{"formula": "tungsten semicarbide", "sg": "P-31m, #162", "case": "Mg(W)", "xc": "r2SCAN meta-GGA", "remark": "not checked against measurements", "solution energy (against bulk Mg and bulk W) [eV]": -0.01}
{"formula": "oxygen vacancy with incorporated sulfur near the interface between amorphous HfO2 and the amorphous In3GaZn2O8 beneath it", "case": "a-HfO2 side of interface 1, d = 0.1 Å", "xc": "HSE06 hybrid DFT", "remark": "one site in one model; a metastable level; the glass itself may hold the carrier; the defect moves or rebonds away from this site; includes a wider rearrangement of the stack; its depth differs with its charge; this method missed its lab check", "transition level above valence band of amorphous In3GaZn2O8 (+5/+4) [eV]": 0.43}
{"formula": "fluorinated wurtzite-phase ZnO(10-10) carrying 11.9 F/nm²", "case": "surface F atom (bonded to Zn, and to Ta of the adsorbate; 1.0 Å below the adsorbate-free surface's top heavy atom) beside reacted TaCl5 (split into Cl4Ta (on F, O and Zn) and Cl (on Zn)), 0.75 nm⁻² coverage", "xc": "r2SCAN ΔSCF on r2SCAN+rVV10 geometries", "remark": "its lab check passed, but had no case like this; the surface is metastable, as it has a lower form; other products may be lower", "core-level F 1s binding energy (from the vacuum level of the adsorbate-free surface, calibrated to one measured line) [eV]": 692.04}
{"formula": "CuAu-I ordered In0.5Ga0.5As", "sg": "P-4m2, #115", "case": "Ir(Ga), ordered alloy, lowest-energy configuration for each charge state", "xc": "DD-r2SCAN", "remark": "not checked against measurements", "relaxation volume (charge +2, Fermi level at the valence band top) [Å³]": 0.9, "relaxation volume (charge +2, Fermi level at the conduction band bottom) [Å³]": 32.8, "slope of the formation energy with tensile biaxial strain in the (001) plane (charge +2, Fermi level at the valence band top) [meV/%]": -66, "slope of the formation energy with tensile strain under uniaxial stress along [100] of the tetragonal cell (charge +2, Fermi level at the valence band top) [meV/%]": -32}
{"formula": "interstitial H in amorphous In-Ge-O with an In/Ge atomic ratio of 5/1", "case": "averaged across samples", "xc": "DD-PBE0", "remark": "a learned potential made the glass; not checked against measurements; some of its traps are shallow in r2SCAN, and may ionise in a larger cell", "transition level below conduction band (+1/-1, between each charge's most stable site) [eV]": -0.48}
{"formula": "Mo/o-Hf0.5Zr0.5O2/Mo stack in short circuit ((001)-oriented Pca2_1 film, (110)-oriented metal)", "case": "8 cation planes thick, ordered alloy, bcc Mo strained to fit the film, single domain, polarization counted from cubic fluorite, with In in place of all the outermost cations and 1/2 O removed for each outermost cation at its top interface, polarized toward the top interface", "xc": "HSE06 band edges on the r2SCAN+rVV10 line-up", "remark": "this method missed its lab check; an interface reacted", "electron barrier (interface that the polarization points away from) [eV]": 2.13, "electron barrier (interface that the polarization points toward) [eV]": 2.70, "hole barrier (interface that the polarization points away from) [eV]": 3.65, "hole barrier (interface that the polarization points toward) [eV]": 3.08}
{"formula": "Mo/o-ZrO2/Mo stack in short circuit ((001)-oriented Pca2_1 film, (110)-oriented metal)", "case": "8 cation planes thick, bcc Mo strained to fit the film, abrupt single-domain model, polarization counted from cubic fluorite, with 1 O added for each outermost cation at its top interface, polarized away from the top interface", "xc": "HSE06 band edges on the r2SCAN+rVV10 line-up", "remark": "this method missed its lab check", "electron barrier (interface that the polarization points away from) [eV]": 2.10, "electron barrier (interface that the polarization points toward) [eV]": 1.79, "hole barrier (interface that the polarization points away from) [eV]": 3.44, "hole barrier (interface that the polarization points toward) [eV]": 3.75}
{"formula": "(111) surface of aluminum, initially bare, with 14.5 fluorine atoms added per square nanometer", "case": "recoil ejection of F from the surface, outward normal impulse on an outermost fluorine atom bound to 1 surface aluminum atom, recoil energy 8.851 eV, one trajectory in a 0.83 nm² simulation cell at 0 K", "xc": "r2SCAN molecular dynamics", "force pulling the F back (at 5.89 fs) [eV/Å]": 4.45, "force pulling the F back (at 12.73 fs) [eV/Å]": 3.71, "force pulling the F back (at 19.51 fs) [eV/Å]": 2.85, "force pulling the F back (at 29.21 fs) [eV/Å]": 1.42, "force pulling the F back (at 40.44 fs) [eV/Å]": 0.67, "force pulling the F back (at 52.71 fs) [eV/Å]": 0.30}
{"formula": "α-Al2O3(0001) slab with a fluorinated surface holding 10.2 F per nm²", "case": "ligand transfer F* + Sn(acac)2 → acac* + SnF(acac), which hands acac to a top Al atom (originally bonded to 2 O and 2 F), surface area of 1.37 nm² per cell", "xc": "HSE06-D3(BJ)//r2SCAN+rVV10", "remark": "not checked against measurements; the starting site has a lower form", "energy of the most strongly bound state found (relative to the separated reactants) [eV]": -3.45, "reaction energy (from the most strongly bound state found to the separated products) [eV]": 1.90}
{"formula": "rutile SnO2", "sg": "P42/mnm", "case": "Ir on Sn's site, net spin 2 μB at charge +1 and 1 μB at charge 0", "xc": "HSE06 hybrid DFT", "mass-weighted displacement ΔQ between the charge states (+1/0) [amu^½ Å]": 1.16, "largest displacement of an atom between the charge states (+1/0) [Å]": 0.05}
{"formula": "Zn2SnO4 (P4122) with Sb on 3.12% of the Zn sites (7.7×10²⁰ cm⁻³)", "case": "periodic array of neutral dopants, site beside 4 O, at the undoped r2SCAN lattice, site symmetry 2, no spin-orbit coupling", "xc": "TASK on r2SCAN geometries", "remark": "the same calculation in HSE06 missed its lab check", "optical effective mass of the electrons [m_e]": 0.457, "unscreened plasma energy [eV]": 1.53}
{"formula": "In-Ga-Zn oxide (amorphous, 2:1:1 metal atomic ratio)", "case": "O atom (bonded to 1 In, 1 Ga and 1 Zn at 1.83 to 2.25 Å), defect-free quenched configuration #8", "xc": "HSE06 on r2SCAN geometries", "remark": "such values missed their lab check; a learned potential made the glass", "quadrupole coupling C_Q of ¹⁷O [MHz]": 5.33}
{"formula": "Mn at the coincidence interface of Rh(111) with O-terminated α-quartz SiO2(0001)", "case": "most stable interstitial site, one solute atom per 0.81 nm², matched at 13:4 surface cells, rotated by 13.9°, SiO2 strained by -1.5% and -1.5%", "xc": "r2SCAN meta-GGA", "remark": "not checked against measurements; an idealized interface, with no sites tried inside the SiO2", "segregation energy from a substitutional site in bulk Rh (negative if bound) [eV]": -0.67}
{"formula": "Si self-diffusion along the Σ3 (111)[1-10] symmetric tilt grain boundary in diamond-cubic Si", "case": "defect charge 0", "xc": "DD-PBE0", "remark": "not checked against measurements; its electronic state is unsure; a filled level lies in the conduction band, so the defect's own charge may not be the cell's; not relaxed in its magnetic state", "activation energy in the easiest direction minus the bulk's [eV]": -0.31}
{"formula": "the reaction Sc(Cp)* → Sc(cyclo[CCHCHCHCH])* + H* on Al/Sc-terminated Al3Sc(111) precovered with 6.9 Sc per nm²", "case": "1.16 nm² cell", "xc": "harmonic transition-state theory on rev-vdW-DF2", "remark": "this method missed its lab check on clean surfaces' barriers; the program warned about an electronic state", "log10 of the forward rate constant in s⁻¹ (200 °C)": 10.7, "log10 of the forward rate constant in s⁻¹ (300 °C)": 10.9, "log10 of the forward rate constant in s⁻¹ (400 °C)": 11.1, "log10 of the backward rate constant in s⁻¹ (300 °C, per site at unit coverages)": 2.6}
{"formula": "In-site Nb in free-standing InSe single layer", "xc": "r2SCAN+rVV10 + SOC", "remark": "such values missed their lab check", "transition level above valence band (+2/+1) [eV]": -0.32, "transition level below conduction band (+2/+1) [eV]": 2.37, "transition level relative to the vacuum level (+2/+1) [eV]": -6.56, "transition level above valence band (+1/0) [eV]": 0.56, "transition level below conduction band (+1/0) [eV]": 1.49, "transition level relative to the vacuum level (+1/0) [eV]": -5.68}
{"formula": "(0001)-oriented beta-Si3N4 with surface concentrations of 6.0 NH2/nm2 and 6.0 NH/nm2", "case": "reaction N-Zr(C5H5)(NH2)2* + NH3 → N-Zr(NH2)3* + CpH (co-reactant's ligand exchange; following N-H* + ZrCp(NMe2)3 → N-Zr(C5H5)(NMe2)2* + HNMe2 and then N-Zr(C5H5)(NMe2)2* + NH3 → N-Zr(C5H5)(NH2)(NMe2)* + HNMe2 and then N-Zr(C5H5)(NH2)(NMe2)* + NH3 → N-Zr(C5H5)(NH2)2* + HNMe2; the grafted Zr is bonded to one NH of the surface), in-plane supercell area of 1.50 nm²", "xc": "HSE06-D3(BJ)//r2SCAN+rVV10", "remark": "not checked against measurements", "adsorption energy before reaction (negative if bound) [eV]": -0.67, "reaction energy (from the separated reactants to the separated products) [eV]": 1.19, "reaction energy (from the separated reactants to the separated products, at the best site found) [eV]": 1.13, "reaction energy (from the separated reactants to the adsorbed products, before desorption) [eV]": 0.84, "desorption energy of the gaseous product [eV]": 0.35}
{"formula": "gaseous La(OH)(OEt)2", "case": "name: diethoxo(hydroxo)lanthanum", "xc": "G0W0@ωB97X-D3(BJ)//ωB97X-D3(BJ)", "remark": "not checked against measurements", "binding energy of occupied level 1 (counted from the highest, with levels of like energy grouped) [eV]": 9.4, "binding energy of occupied level 2 (counted from the highest, with levels of like energy grouped) [eV]": 9.6, "binding energy of occupied level 3 (counted from the highest, with levels of like energy grouped) [eV]": 10.5, "binding energy of occupied level 4 (counted from the highest, with levels of like energy grouped) [eV]": 12.7, "binding energy of occupied level 5 (counted from the highest, with levels of like energy grouped) [eV]": 13.0, "binding energy of occupied level 6 (counted from the highest, with levels of like energy grouped) [eV]": 13.4}
{"formula": "Cl-covered Rh(100) surface (atomic Cl adlayer)", "case": "in-plane cell area 1.16 nm²", "xc": "rev-vdW-DF2", "work function (6.9 per nm²) [eV]": 5.82, "mean Bader charge per adsorbate (6.9 per nm²) [e]": -0.36, "work function (7.7 per nm²) [eV]": 5.75, "mean Bader charge per adsorbate (7.7 per nm²) [e]": -0.36, "work function (8.6 per nm²) [eV]": 5.67, "mean Bader charge per adsorbate (8.6 per nm²) [e]": -0.35}
{"formula": "SiO2(101) (α-cristobalite, 4.9 single silanols/nm²)", "case": "band of the rock of CH3 bonded to C (mixed with the C-C stretch of CH3 bonded to C; the 3rd highest in wavenumber of 5 such; 6 modes per cell) at the reacting site after the step O-H* + Hf(OiPr)4 → O-Hf(OiPr)3* + iPrOH, in-plane cell area of 1.6 nm²", "xc": "rev-vdW-DF2", "remark": "not checked against measurements; the product may have lower forms", "infrared intensity (per cell, field normal to the surface) [km/mol]": 1.9}
{"formula": "outward diffusion of N at the stepped Ru(10-15) surface", "case": "the most weakly bound atom of an adsorbed layer of 9.9 N atoms/nm² (10 per cell), with the others left on the surface, from its most stable site 2.15 to 4.3 Å deep to that up to 2.15 Å deep", "xc": "r2SCAN+rVV10 on rescaled rev-vdW-DF2 geometries", "remark": "not checked against measurements", "overall barrier (without zero-point energy) [eV]": 1.06}
{"formula": "V_S–NH complex near the a-Al2O3/monolayer MoS2 interface", "case": "within 1L MoS2, 1.5 Å away from interface no. 1", "xc": "r2SCAN+rVV10", "remark": "one site in one model; a broken-symmetry spin state; not checked against measurements", "binding energy (positive if bound) relative to a free NH radical (Fermi level at the CBM of monolayer MoS2) [eV]": 5.95}
{"formula": "tantalum heminitride", "sg": "P-3m1, #164", "case": "free-standing (0001) slab, 0.49 nm thick,, 3 atomic layers thick, Ta surface and N subsurface layers on each side, 1.26 Å apart before relaxation", "xc": "PBEsol + non-self-consistent spin-orbit coupling on rescaled r2SCAN geometries", "density of states at the Fermi level [states/(eV atom)]": 0.467}
{"formula": "Ca-Ge codoped zincblende AlN with 16.7% and 16.7% of the cations replaced, respectively", "case": "0 GPa, Al32Ca8Ge8N48 quasirandom supercell, single configuration", "xc": "DFT-LDA", "remark": "not checked against measurements", "energy relative to the wurtzite phase [meV per formula unit]": 50.1}